Calculated properties

Task: estimate the LAK with a full core hole on r2SCAN geometries result for an O atom (neighbours Zn at 1.93 Å (which has 4 O), Zn at 1.94 Å (4 O), Zn at 1.95 Å (4 O), Zn at 1.97 Å (4 O)) in amorphous GaZnO_x (Ga/Zn = 1/5) (non-defective cell, melt-quench realization 7, spectrum broadened by 1 eV, photon energies calibrated using the experimental ZnO peak) (remark: such values missed their lab check; a learned potential made the glass).
Answer: photon energy at which the O K-edge absorption cross section first reaches 0.25 Mb 532.43 eV, centroid energy of the O K-edge absorption spectrum between 528 and 548 eV 538.50 eV and photon energy at the only peak of the oxygen K-edge X-ray absorption spectrum 536.4 eV

Q: What does r2SCAN meta-GGA give for Ge (Fd-3m) with V on 1.56% of the Ge sites (6.8×10²⁰ cm⁻³) (periodic array of neutral dopants, at the undoped r2SCAN lattice) (remark: not checked against measurements)?
A: The calculated band gap change due to dopant-induced lattice strain alone is -0.010 eV.

Q: What does r2SCAN molecular dynamics give for the recoil ejection of O from the surface of bare MgO(100) (kick 50° from the outward normal at a random open azimuth to the O atom, which has 5 O-Mg bonds to the surface and is outermost, 1.41 nm² cell at 0 K, one trajectory after a recoil of 13.41 eV)?
A: The height gained by the oxygen atom after 55.8 fs is 3.56 Å and the height gained by the oxygen atom after 67.3 fs is 4.02 Å.

Task: estimate the HSE06 hybrid DFT result for the Pt$_{Si}$-Na$_{i}$ complex in Si (charge 0, spin 1/2, about C1 symmetry, nucleus: Si with 1 Pt at 2.33 Å and 3 Si at 2.33 to 2.38 Å, 2.33 Å from the atom with the most spin) (remark: the ground state is unsure; the isotropic part lacks core polarization).
Answer: isotropic hyperfine constant a(²⁹Si) -64.2 MHz and ²⁹Si dipolar hyperfine coupling T (A∥ = a$_{iso}$ + 2T) -17.0 MHz

Q: What does r2SCAN on HSE06 geometries give for the Mg$_{Ga}$-Sn$_{Ga}$ complex in beta-Ga$_2$O$_3$ (C2/m, #12) (charge +1, spin 1/2, on the Ga site with 6 O at a mean 2.00 Å and the Ga site with 6 O at a mean 2.00 Å, about C1 symmetry, nucleus: Mg with 6 O at 1.98 to 2.12 Å, part of the defect, 2.12 Å from the atom with the most spin) (remark: the isotropic part lacks core polarization)?
A: The A$_{iso}$(²⁵Mg) is 2.08 MHz and the axial component b of the ²⁵Mg hyperfine tensor (A$_∥$ = A$_{iso}$ + 2b) is -0.19 MHz.

Q: What does harmonic transition-state theory on r2SCAN+rVV10//rev-vdW-DF2 give for AlClI$_2$* → AlClI* + I* on the Al-terminated Ni$_2$Al$_3$(10$\bar{1}$1) surface (remark: the same calculation in rev-vdW-DF2 missed its lab check on barriers)?
A: The base-10 logarithm of the forward reaction rate constant in s⁻¹ at 200 °C is 9.6, the base-10 logarithm of the forward reaction rate constant in s⁻¹ at 300 °C is 10.2, the base-10 logarithm of the forward reaction rate constant in s⁻¹ at 400 °C is 10.6, the log10 of the reverse rate constant in s⁻¹ at 300 °C, per site at unit coverages is 9.7 and the base-10 logarithm of the reactive sticking coefficient at 300 °C is 0.0.

Task: estimate the HSE06 on r2SCAN geometries result for a Zn atom (bonded to 4 O; 2.76 Å from the defect) at interstitial H (charge -1; as H on metal; nearest metals In at 1.8 Å, In at 2.2 Å, Zn at 2.8 Å, In at 3.2 Å and Ga at 3.4 Å) in amorphous 3:2:1 indium-gallium-zinc oxide (remark: such values missed their lab check; a learned potential made the glass; usually not the lowest form at this charge).
Answer: ⁶⁷Zn quadrupolar coupling constant C_Q -24.9 MHz

Q: What does GGA-PBEsol give for N diffusion along the Σ11 (332)[1-10] symmetric tilt grain boundary in bcc Mo (remark: the same calculation in r2SCAN missed its lab check)?
A: The diffusion barrier of interstitial N along [1$\bar{1}$0] is 2.16 eV and the diffusion barrier of interstitial N along [11$\bar{3}$] is 1.49 eV.

Q: What does HSE06 on r2SCAN+rVV10 geometries give for a free-standing (001) film of 6 cation layers cut from polar orthorhombic (Pca21) HfO2 (polar axis c, 1×2 cell, with 1 × (F⁻ added on the positive face and O replaced by F on the negative face) per 52 Å² cell) (remark: not checked against measurements; includes the effect of the field from its faces' net charge; rough, as the bare film leaves this phase)?
A: The ΔE per added surface charge pair vs. the bare slab (HF consumed, H$_2$O released, ΔE < 0 is favorable) is 0.094 eV.

Q: What does ωB97M(2) with measured sublimation enthalpies and rev-vdW-DF2's formation energy of the solid give for the reaction 3 Mo(C6H6)2(g) + SiHCl3(g) + H2(g) → Mo3Si(s) + 6 C6H6(g) + 3 HCl(g) (remark: the same calculation in ωB97M-V missed its lab check)?
A: The enthalpy of reaction at 298 K is -2.88 eV.

Task: estimate the rev-vdW-DF2 result for the band of the O-H stretch of weakly hydrogen-bonded OH bonded to Ga (one mode per cell) at the reacting site before the step O-H* + O-AlMe2* → (O)2AlMe* + CH4 (earlier: AlMe3 monomer binds at O-H and loses Me as CH4) on amorphous InGaZnO$_4$ with 6.9 OH/nm² (1.2 nm² per periodic cell) (remark: such values missed their lab check in r2SCAN+rVV10; one small patch, and a learned potential made the glass).
Answer: wave number (harmonic) 3633 cm⁻¹

Task: estimate the PBEsol ΔSCF on r2SCAN+rVV10 geometries result for a surface Ta atom (bonded to 10 Ta, and to W and Cl of the adsorbate; 0.1 Å below the adsorbate-free surface's top heavy atom) beside the adsorbed product of the step WCl4* → WCl3* + Cl* (earlier: WCl5 dissociates at its bond to Cl) on clean (110) surface of tantalum (at a coverage of 0.81/nm²) (remark: its lab check passed, but had no case like this; the product may have lower forms).
Answer: Ta 4f7/2 binding energy (referenced to the Fermi level, calibrated to one measured line) 21.73 eV and binding energy offset of the tantalum 4f7/2 photoemission peak from the substrate's own peak 0.16 eV

Task: estimate the HSE06 hybrid DFT result for substitutional rhenium on the tin site in rutile tin dioxide (most stable geometry for each charge state) (remark: the supercell may bias an open shell's anisotropy; not checked against measurements).
Answer: lowest principal value of the elastic dipole tensor for q = +1, E$_F$ = E$_{VBM}$ (positive = expansive) -7.9 eV, middle eigenvalue of the elastic dipole tensor, charge state +1, E$_F$ at the valence band maximum (positive for lattice expansion) -5.5 eV and elastic dipole tensor, max. principal value (q = +1, E$_F$ at VBM, > 0 for expansion) -2.4 eV

Q: What does DD-PBE0 on HSE06 geometries give for the F$_{O}$-Y$_{Zr}$ complex in HfZrO$_4$ (Pc, #7) (polar orthorhombic phase, Hf and Zr in alternate (001) planes, charge +1, spin 1/2, on the O site with 1 Hf and 2 Zr at a mean 2.11 Å, about C1 symmetry, nucleus: Zr with 7 O at 1.99 to 2.27 Å, 3.11 Å from the atom with the most spin) (remark: a lower, rearranged state exists; the isotropic part lacks core polarization)?
A: The anisotropic component (A∥ − A$_{iso}$)/2 of the ⁹¹Zr hyperfine tensor is -0.32 MHz.

Q: What does r2SCAN on HSE06 geometries give for Tc$_{Zr}$ in m-ZrO$_2$ (charge +2, spin 1/2, about C1 symmetry, nucleus: Tc with 7 O at 1.81 to 2.34 Å, part of the defect and with the most spin)?
A: The ∫(ρ↑ − ρ↓) dV over the atom's Voronoi cell is 0.780 electrons.

Task: estimate the r2SCAN meta-GGA result for Ce$_{W}$ in monoclinic WO$_3$ (P2$_1$/c, #14).
Answer: Bader charge of the Ce atom in charge state +2 2.49 e, Bader charge of the Ce atom in charge state 0 2.50 e and Bader charge of the Ce atom in charge state -2 2.49 e

Task: estimate the harmonic transition-state theory on r2SCAN+rVV10//rev-vdW-DF2 result for splitting of chemisorbed Rh(PF$_3$) into a rhodium adatom and adsorbed PF$_3$ on Rh(100) (remark: the same calculation in rev-vdW-DF2 missed its lab check on barriers; a ligand is bound by another atom than usual; the saddle is mainly another motion than the bond's breaking).
Answer: base-10 logarithm of the forward reaction rate constant in s⁻¹ at 200 °C 11.9, base-10 logarithm of the forward reaction rate constant in s⁻¹ at 300 °C 12.0 and base-10 logarithm of the forward reaction rate constant in s⁻¹ at 400 °C 12.0

Task: estimate the DD-r2SCAN result for Fe on Ti's site in anatase TiO2 (I41/amd) (net spin 4 μB at charge +2 and 3 μB at charge +1) (remark: the same atoms are lower as another defect; the spin is unsure; such values missed their lab check).
Answer: vertical emission energy for recombination of a conduction band electron with the defect in charge state +2 1.81 eV

Q: What does CCSD(T)//ωB97X-D3(BJ) give for the dissociative electron attachment channel of gaseous Rh(allyl)(CO)$_2$ that forms the Rh(CO)$_2$⁻ anion and releases the allyl radical (remark: not checked against measurements)?
A: The reaction threshold energy from thermochemistry at 0 K is 1.26 eV.

Task: estimate the RPBE//rev-vdW-DF2 result for the reaction Ir(Me-amd)(CO)* → Ir(Me-amd)* + CO* on Si-terminated IrSi(011) (axes b < a < c) precovered with 15.3 Si per nm² (1.57 nm² cell, Me-amd: N,N'-dimethylacetamidinate) (remark: the surface itself rearranges; the layer rearranges into a higher form than its reference, and a lower one may exist; the layer is metastable).
Answer: E$_a$,rev (from separately adsorbed products) 0.80 eV

Q: What does r2SCAN meta-GGA give for a Ga atom (with a share of the trapped electrons; neighbours O at 1.86, 1.87 and 2.00 Å; nearest metal In at 2.68 Å; 2.76 Å from the defect) at interstitial H (charge -1; as a hydroxyl; nearest metals Zn at 2.6 Å, In at 2.8 Å, Ga at 2.8 Å, In at 2.8 Å and Zn at 2.9 Å) in amorphous 3:1:2 indium-gallium-zinc oxide (remark: a learned potential made the glass; it may ionize in a larger cell; metals trap two of the electrons, and in HSE06 such forms are almost never as stable as charge +1)?
A: The excess s-electron population in the atomic sphere over that of the same atom in the absence of the defect is 0.14.

Q: What does r2SCAN meta-GGA give for a Zn atom (bonded to 4 O at 1.93 to 2.03 Å) in amorphous InZnO_x (In/Zn = 1/2) (sample 6, generated by quenching, no defect introduced) (remark: such values missed their lab check; a learned potential made the glass)?
A: The ⁶⁷Zn quadrupolar coupling constant C_Q is 17.4 MHz and the η$_Q$ is 0.84.

Task: estimate the binary-encounter-Bethe (BEB) theory on G0W0 levels//ωB97X-D3(BJ) result for gaseous CrO2Br2 (name: dibromodioxochromium) (remark: not checked against measurements).
Answer: peak total electron-impact ionisation cross-section 14.0 Å² and electron energy at the ionization cross section maximum 76 eV

Q: What does RPBE//r2SCAN+rVV10 give for the reaction N2H4 → NHNH2* + H* (dissociative adsorption) on InAs(110) clean surface (in-plane supercell area 1.57 nm²) (remark: not checked against measurements)?
A: The adsorption energy before reaction (negative if bound) is -0.60 eV, the ΔE$_{rxn}$ from the separated reactants to the product is 1.12 eV and the E$_{rxn}$ at the most stable site found (product vs. separated reactants) is 0.44 eV.